First-principles data

Compound & Symmetry & System & Method & Remark & Result \\
\hline
BeSiO3 & Aem2 & temperature: 300, grain: 20, mass of: Si, mass: 72.6 & Boltzmann equation in the hybrid HSE06, with Si's mass set to 72.6 & - & κ_C/(κ_P + κ_C) at T = 300 K (phonon BTE, HSE06, mass substitution on one element) 0.76 %; HSE06-BTE ratio of four-phonon to total scattering for heat-conducting modes at T = 300 K, with the mass of one atomic species altered 6.1 %; median mean free path for heat conduction at 300 K from the phonon Boltzmann equation with HSE06 and a modified mass for one element 128.4 nm; a-axis phonon thermal conductivity κ_ph at T = 300 K from HSE06 Boltzmann transport with one element's mass artificially changed 28.22 W/mK; HSE06 phonon thermal conductivity in the b direction at 300 K from Boltzmann transport theory with one element's mass artificially altered 32.53 W/mK; κ_ph parallel to c at 300 K from the Peierls–Boltzmann equation at the HSE06 level, with one element assigned a different mass 42.24 W/mK \\
PrCd3P3 (20-21) & P6_3/mmc & - & r²SCAN & may be polar & γ_surf 0.72 J/m² \\
SnWMo2O8 & C2/m & - & HSE06 & - & maximum directional lattice thermal conductivity κ_lat at T = 300 K (BTE with HSE06 force constants) 27.19 W/mK \\
NaBe2AlO4 & R-3m & - & r²SCAN & - & net magnetization 0.00 μB per atom \\